Computed values

Crystal & Symmetry & Functional & CIELAB lightness & Colour parameter a* & CIE 1976 b* coordinate & Chroma C* \\
\hline
Bi4HfSc3 & Cmmm & r2SCAN+rVV10 & 74 & 0.00 & 1 & 1 \\